Simulation summary

Silicon incorporated on the aluminum sublattice in aluminum nitride (charge state +1) was studied in DFT (r2SCAN), where its radial distance R of the 4 nearest N atoms from Si equals 1.78 Å and its force constant k of the Si–N stretch (4 nearest N atoms) equals 11.7 eV/Å².

Within DFT (PBEsol), β-silicon nitride is found to have a radial distance R of the 4 nearest N atoms from Si of 1.74 Å and a force constant k of the Si–N stretch (4 nearest N atoms) of 15.6 eV/Å².